Compound & Symmetry & Case & Method & Remark & Result \\
\hline
scandium oxyfluoride & No. 29 & - & PBE0 & - & PBE0 band gap 7.14 eV \\
AgSr$_{2}$O$_{2}$I$_{2}$ & No. 139 & - & r2SCAN+rVV10 & - & D$_{calc}$ 5.53 g/cm3; energy relative to competing phases 61 meV atom⁻¹; cohesive energy E$_{c}$ 4.09 eV per atom; electronic density of states at the Fermi level N(E$_{F}$) 0.11 per eV per atom \\
PtPd$_{2}$Li$_{3}$ & No. 164 & - & PBEsol & - & smallest principal value of the phonon-limited resistivity tensor at 300 K 3.12 μΩ-cm; ratio of the largest to the smallest principal resistivity 3.80; ρ$_{ph}$(77 K) from Ziman's resistivity formula 0.65 μΩ-cm; phonon-limited TCR at 300 K 0.367 % per K; Drude scattering time τ at 300 K 29.7 fs; plasma frequency (PBEsol) 6.31 eV \\
Ag$_{3}$Ba$_{2}$Ge$_{5}$ & No. 115 & - & r2SCAN & - & V/N 23.1 Å³ per atom \\
Y2RhAl & Fm-3m & - & PBEsol & - & D$_{calc}$ 6.03 g/cm3; electronic density of states at the Fermi level N(E$_{F}$) 0.51 per eV per atom \\
pyrite-type RuS2 & Pa-3 & - & r2SCAN & - & r2SCAN-calculated ε$_{inf}$ 14.48 \\
rhombohedral CuLaO$_{3}$ & - & wavelength: 633, thickness: 10 & PBEsol & - & lowest plasma energy ħω_p over all polarisations 3.98 eV; median-to-maximum ratio of the plasma frequencies along the three principal axes 0.97; spectral reflectance at 633 nm 46 %; −ε$_{1}$/ε$_{2}$ at 633 nm 0.43; L* 68; red–green coordinate a* 2 \\
Cr$_{2}$Se$_{2}$BrCl & No. 25 & - & HSE06 & - & computed band gap 1.07 eV \\
Hg$_{8}$Sb$_{3}$O$_{4}$F$_{15}$ & No. 2 & - & HSE06 & - & computed min. direct gap 2.55 eV \\
CrLiF$_{6}$ & No. 148 & - & r2SCAN+U & the magnetic order is undecided & magnetization M 0.12 μB/atom \\
Cd2B5O9I·H2O & P1 & gap: HSE06, wavelength: 532, thickness: 500 & PBEsol with independent particles and HSE06's gap, where absorption reaches 1 per μm & - & photon energy at α = 1 × 10⁴ cm⁻¹ 4.85 eV \\
AlTi$_{4}$SiC$_{2}$ & No. 187 & - & PBEsol & - & computed band gap 0.00 eV \\